the transition state in the aqueous cleavage of the B-F bond of [BF3-F]⁻ by acid hydrolysis with H3O⁺, 3 further explicit waters, etchant at 1 mol/L, direct path with no adduct; at this point: B-O forms, B-F breaks and 2 H transfers | ωB97M-V/SMD//B3LYP-D4 | B-F WBO (bond to leaving group): 0.14 | IAO partial charge of the central B: 1.16 e | q_IAO(leaving F): -0.54 e | B-O Wiberg bond order (forming bond): 0.10
first transition state in the aqueous cleavage of the B-F bond of [B(OH)F2-F]⁻ by water (helped by HF), 3 further explicit waters, etchant at 1 mol/L, dissociative path; at this point: B-F breaks and H transfer | ωB97M-V/SMD//B3LYP-D4 | B-F WBO (bond to leaving group): 0.14 | IAO partial charge of the central B: 1.10 e | q_IAO(leaving F): -0.57 e
intermediate in the aqueous cleavage of the B-F bond of [B(OH)F2-F]⁻ by water (helped by HF), 3 further explicit waters, etchant at 1 mol/L, dissociative path; at this point: with the bond broken and nothing in its place | ωB97M-V/SMD//B3LYP-D4 | B-F WBO (bond to leaving group): 0.09 | IAO partial charge of the central B: 1.11 e | q_IAO(leaving F): -0.57 e
aqueous [B(OH)F2-F]⁻, before any attack on the bond shown by the dash | ωB97M-V/SMD//B3LYP-D4 | B-F WBO (bond to leaving group): 0.69 | IAO partial charge of the central B: 1.08 e | q_IAO(leaving F): -0.54 e | highest occupied molecular orbital (HOMO) energy: -10.934 eV | ε_LUMO (orbital may be diffuse): 0.802 eV